Simulation summary

formula & symmetry & case & functional & result \\
\hline
monoclinic CoNaH$_{2}$BP$_{2}$O$_{9}$ & No. 14 & - & r2SCAN+U & bulk modulus B$_{0}$ 64 GPa \\
U2O2Cl5 & Cmmm & - & r2SCAN+U & mean U Bader volume 17.2 Å^3; mean O Bader volume 16.9 Å^3; mean Cl Bader volume 30.8 Å^3 \\
orthorhombic terbium(III) sulfide & No. 62 & - & DFT (r2SCAN) & electron DOS mass m$_{de}$ 0.38 mₑ; N$_{c}$ at 300 K 5.9e+18 cm⁻³; energy separation to the next conduction band 0.64 eV; hole effective mass 0.85 mₑ; hole DOS effective mass 2.1 mₑ; valence-band effective DOS at 300 K 7.9e+19 cm⁻³ \\
monoclinic OsAg$_{2}$NaBr$_{8}$ & No. 10 & - & r2SCAN+rVV10 & density of states at the Fermi energy including spin-orbit interaction 0.36 per eV per atom \\
rhombohedral Cd$_{4}$NaSbP$_{2}$ & No. 166 & - & r2SCAN+SOC & r2SCAN gap with SOC 0.00 eV \\
tetragonal InAu$_{3}$Ag$_{12}$ & No. 123 & - & DFT (r2SCAN) & Im ε$_{inter}$ at ħω = 0.5 eV 103; Im ε$_{inter}$ at ħω = 0.75 eV 35; Im ε$_{inter}$ at ħω = 1 eV 17; Im ε$_{inter}$ at ħω = 1.25 eV 8.4; Im ε$_{inter}$ at ħω = 1.5 eV 5.0; Im ε$_{inter}$ at ħω = 2 eV 3.8 \\
YZn4Ga2 & Cmmm & - & DFT (r2SCAN) & E$_{form}$ -0.33 eV per atom \\
high-temperature clinoenstatite (magnesium metasilicate) & - & - & DFT (r2SCAN) & C$_{46}$ -0.8 GPa \\
tetragonal TiMg$_{2}$Sc$_{2}$ & No. 139 & - & DFT (r2SCAN) & n(Sc 3d) per atom summed over filled states 2.0; occupied Sc 3d band center relative to the Fermi level -1.03 eV; n(Ti 3d) per atom summed over filled states 2.9; occupied Ti 3d band center relative to the Fermi level -0.92 eV \\
orthorhombic Zn$_{2}$Cu$_{3}$Pt$_{3}$ & No. 47 & - & DFT (r2SCAN) & density of states at the Fermi energy including spin-orbit interaction 0.28 per eV per atom; cohesive energy including spin-orbit coupling 4.11 eV per atom \\
tetragonal Al$_{4}$ZnAu$_{3}$Y$_{2}$ & No. 115 & - & DFT (r2SCAN) & ratio of absorption cross-section to particle volume for a small sphere suspended in water at wavelengths of 400 to 700 nm 21 μm²/μm³; ratio of absorption cross-section to particle volume for a small sphere suspended in water at wavelengths of 700 to 1350 nm 6.2 μm²/μm³ \\
CaAu3Ge & P4/nmm & - & DFT (r2SCAN) & Im ε$_{inter}$ at ħω = 3 eV 7.1; Im ε$_{inter}$ at ħω = 5 eV 5.5 \\
orthorhombic Ga$_{2}$IrHf & No. 63 & - & DFT (r2SCAN) & mean net atomic charge of Hf from Bader analysis 1.72 e; mean net atomic charge of Ir from Bader analysis -1.79 e; mean net atomic charge of Ga from Bader analysis 0.03 e \\
monoclinic AlIn$_{2}$Ba$_{3}$ & No. 14 & - & DFT (r2SCAN) & mean Ba Bader volume 34.6 Å^3; mean In Bader volume 47.6 Å^3; mean Al Bader volume 36.7 Å^3 \\
hexagonal Ti$_{2}$At$_{3}$Cl$_{3}$ & No. 189 & - & r2SCAN+rVV10 shifted to the HSE06 gap & calculated E$_{onset}$ − E$_{g}$ 0.04 eV; threshold energy for direct absorption of 10 per micrometer 3.22 eV; direct-transition absorption coefficient α(589 nm) 0.00 per μm; ideal solar cell efficiency for a 0.5 μm thick absorber with direct absorption only 14.8 % \\
monoclinic IrAg$_{2}$BaF$_{8}$ & No. 10 & - & r2SCAN shifted to the HSE06 gap & refractive index along the b axis at 589 nm 1.61; 589 nm refractive index for polarization 40° off the c-axis 1.82; index of refraction at 47° to the a-axis for a wavelength of 589 nm 1.96 \\
monoclinic C$_{3}$H$_{7}$N$_{11}$O$_{2}$ & No. 9 & - & r2SCAN+rVV10 & E$_{form}$ 0.03 eV per atom \\
orthorhombic Pd$_{2}$CaGe & No. 62 & - & DFT (r2SCAN) & mean net atomic charge of Ca from Bader analysis 1.40 e; mean net atomic charge of Pd from Bader analysis -0.66 e; mean net atomic charge of Ge from Bader analysis -0.09 e \\
tetragonal Be$_{12}$Mn & No. 139 & - & DFT (r2SCAN) & average interband contribution to Im(ε) in the 800–2500 nm range 27 \\
rhombohedral BiPd$_{6}$ & No. 166 & - & DFT (r2SCAN) & mean Pd Bader volume 15.9 Å^3; mean Bi Bader volume 18.0 Å^3 \\
trigonal strontium digermanide & No. 164 & - & DFT (r2SCAN) & bulk modulus B$_{0}$ 52 GPa \\
CuTiS2 & R3m & - & DFT (r2SCAN) & energy width ΔE of the hyperbolic window 0.00 eV; average interband contribution to Im(ε) in the 800–2500 nm range 5.6 \\
tetragonal Al$_{3}$Y$_{5}$C$_{4}$ & No. 127 & - & DFT (r2SCAN) & n(Y 4d) per atom summed over filled states 1.9; n(Al 3p) per atom summed over filled states 2.0; n(C 2p) per atom summed over filled states 3.5; occupied C 2p band center relative to the Fermi level -2.57 eV \\
orthorhombic PdCs$_{2}$As & No. 63 & - & r2SCAN+rVV10 & calculated energy gap 0.00 eV \\
trigonal Cs$_{6}$Po$_{2}$O & No. 164 & - & r2SCAN shifted to the HSE06 gap+SOC & calculated E$_{onset}$ − E$_{g}$ 0.09 eV; threshold energy for direct absorption of 10 per micrometer 2.62 eV; direct-transition absorption coefficient α(589 nm) 2.4 per μm; ideal solar cell efficiency for a 0.5 μm thick absorber with direct absorption only 22.3 % \\
RhSi4P4 & P1 & - & DFT (r2SCAN) & Im ε$_{inter}$ at ħω = 3 eV 13; Im ε$_{inter}$ at ħω = 5 eV 17 \\
orthorhombic AuPt$_{2}$MgO$_{6}$ & No. 65 & - & DFT (r2SCAN) & V$_{zz}$(Mg) 1.76 ×10²¹ V/m²; EFG asymmetry parameter η at the Mg site 0.24; Mg quadrupolar coupling magnitude 8.46 MHz; highest zero-field quadrupole resonance frequency of the Mg nuclei 2.51 MHz \\
CaPd12Sn3 & P4/mmm & 119Sn Mössbauer spectrum & DFT (r2SCAN) & average isomer shift relative to CaSnO$_{3}$ or SnO$_{2}$ 1.73 mm/s \\
rhombohedral CrVC$_{2}$ & No. 166 & - & DFT (r2SCAN) & mean net atomic charge of V from Bader analysis 1.65 e; mean net atomic charge of Cr from Bader analysis 1.40 e; mean net atomic charge of C from Bader analysis -1.52 e \\
orthorhombic NpRa$_{2}$N$_{3}$ & No. 67 & - & DFT (r2SCAN) & E above hull 0.0 meV per atom; cohesive energy 4.61 eV per atom; theoretical density 9.04 g/cm^3; DFT+SOC formation energy -1.024 eV per atom \\
tetragonal Ga$_{2}$ZnSc & No. 123 & - & DFT (r2SCAN) & distance between the nearest scandium and gallium atoms 2.85 Å; distance between the nearest zinc and gallium atoms 2.85 Å \\
monoclinic Zr$_{4}$Sc$_{5}$N$_{10}$ & No. 12 & - & DFT (r2SCAN) & mean net atomic charge of Sc from Bader analysis 1.86 e; mean net atomic charge of Zr from Bader analysis 2.27 e; mean net atomic charge of N from Bader analysis -1.84 e \\